compound & space group & case & method & remark & result \\
\hline
Cu$_{4}$KS$_{3}$ & P4/mmm & potassium-site yttrium, 1 of 4 replaced & BLYP & - & density of states within about 0.4 eV of the Fermi level 0.333 states/eV per atom \\
CdZn4Se4Te & I-4m2 & (100) surface, 6.2 Å film & r²SCAN & - & surface energy 0.41 J/m² \\
Bi$_{2}$Mn$_{2}$Ba & I4/mmm & (101) surface plane, thickness t = 12.9 Å & HSE & not the ground state; doubtful: it includes the strain energy of another functional's geometry & surface energy 1.06 J/m² \\
dihafnium silicide (Hf$_{2}$Si) & I4/mcm & silicon-site rhodium, 1 of 8 replaced & r²SCAN & - & density of states within about 0.4 eV of the Fermi level 0.608 states/eV per atom \\